DFT results

1. LaFe4Si [Cmmm]: DFT (r2SCAN) average net Bader charge per La atom 1.36 e, average net Bader charge per Fe atom -0.15 e, average net Bader charge per Si atom -0.78 e
2. WCr4Ir [F-43m]: DFT (r2SCAN) G 108 GPa, Young's modulus 288 GPa, negative ratio of transverse to axial strain 0.33, ρ 12.9 g/cm³, B 279 GPa, universal anisotropy factor A_U 0.99
3. AgBi2CuO2Se2 [P-4m2]: r2SCAN shifted to the HSE06 gap RI (long-wavelength limit) 3.23, electronic dielectric constant 10.4, index of refraction n for 589 nm light 3.91, long-wavelength Δn 0.119, double refraction for 589 nm light 0.160, direct absorption edge (α = 1 μm⁻¹) 1.39 eV
4. Ni12AlGe3 [P4/mmm]: DFT (r2SCAN) mean Bader basin volume V_Bader of Ni 11.2 Å^3, mean Bader basin volume V_Bader of Al 5.0 Å^3, mean Bader basin volume V_Bader of Ge 12.3 Å^3